Task: estimate the PBE result for a (11-20) slab of trigonal InCuNi (space group No. 156) (thickness t = 6.3 Å).
Answer: surface energy 1.05 J/m²

Task: estimate the PBEsol result for PdPb2 (space group I4/mcm).
Answer: density of states within about 0.4 eV of the Fermi level 0.453 states/eV per atom

Q: What does optB88-vdW give for tetragonal Ga2SbP (space group No. 115)?
A: The calculated band gap is 0.00 eV.

Q: What does PBE give for rhombohedral MoTiSr2BaO8 (space group No. 160)?
A: The formation energy is -2.77 eV per atom.